Computed values

r2SCAN molecular dynamics gives the recoil ejection of HfCl2 from the surface of Cl-exchanged hydroxylated monoclinic HfO2(-111) slab with 2.3 terminal and 2.3 bridging OH nm⁻² and 3.1 Cl nm⁻² in place of OH (Hf at z_top − 1.83 Å (z_top = highest atom), HfCl2 kicked as one unit along the outward normal with its shared ligands, bonded to the surface via 5 Hf-O and 3 Cl-Hf, A = 1.31 nm², T = 0 K, 18.42 eV recoil, single trajectory) an angle of its flight from the normal (as the HfCl2O comes clear) of 52 degrees, a kinetic energy of its lateral motion (as the HfCl2O comes clear) of 1.21 eV, a kinetic energy of its rotation and vibration (as the HfCl2O comes clear) of 0.68 eV, a kinetic energy of the slab (as the HfCl2O comes clear) of 2.44 eV and a largest displacement in the slab (as the HfCl2O comes clear) of 0.85 Å.